Simulation summary

## ScSbSeTe2 (space group C2/m, no. 12), neutral tellurium monovacancy (V_Te) (next to 3 Sb), supercell size: 30 atoms, reference: pure elements
LDA results
remark: doubtful: it includes the strain energy of another functional's geometry
formation energy: 1.50 eV

## InAl3As4 (space group P3m1), neutral Al-on-In antisite, 32-atom cell, from the pure elements
PBEsol results
formation energy: -0.65 eV

## Ga2In2P3Sb (space group P1, no. 1), neutral indium-on-phosphorus antisite (In_P) (next to 1 Ga and 3 In), supercell size: 32 atoms, reference: pure elements
PBEsol results
remark: doubtful: it includes the strain energy of another functional's geometry
formation energy: 2.11 eV

## SnPd5Se (space group P4/mmm, no. 123), neutral tin-on-palladium antisite (Sn_Pd) (11-fold site), supercell size: 28 atoms, reference: pure elements
PET-OMat-S (machine-learned potential) results
formation energy: 0.94 eV

## fcc Ir (space group Fm-3m), neutral Ir interstitial, 27-atom cell, from the pure elements
TPSS results
remark: doubtful: it includes the strain energy of another functional's geometry
formation energy: 11.90 eV

## Sn6Nb6Sr (space group P6/mmm, no. 191), neutral strontium-on-tin antisite (Sr_Sn) (site 3 of 3), supercell size: 26 atoms, reference: pure elements
r2SCAN results
formation energy: 1.10 eV

## Ga6PSb5 (space group Pmm2, no. 25), neutral native antimony interstitial (Sb_i), supercell size: 24 atoms, reference: pure elements
PBEsol+D3 results
remark: doubtful: it includes the strain energy of another functional's geometry
formation energy: 2.85 eV

## AgPd9Mn2 (space group P4/mmm, no. 123), neutral manganese monovacancy (V_Mn), supercell size: 48 atoms, reference: pure elements
SevenNet-0 (machine-learned potential) results
formation energy: 1.86 eV

## Ni6In2C (space group P4/mmm), neutral N interstitial, 36-atom cell, from the pure elements
LDA results
remark: doubtful: it includes the strain energy of another functional's geometry
formation energy: 0.93 eV

## NbTa2N3 (space group P63/mmc, no. 194), neutral interstitial boron atom (B_i), supercell size: 48 atoms, reference: pure elements
SCAN results
remark: doubtful: it includes the strain energy of another functional's geometry
formation energy: 3.24 eV

## SrLaPSe (space group R3m), neutral Sr-on-La antisite, 28-atom cell, from the pure elements
WC results
remark: doubtful: it includes the strain energy of another functional's geometry
formation energy: 1.40 eV

## Pt5YAs (space group P4/mmm, no. 123), neutral yttrium monovacancy (V_Y), supercell size: 28 atoms, reference: pure elements
SCAN+rVV10 results
remark: doubtful: it includes the strain energy of another functional's geometry
formation energy: 6.35 eV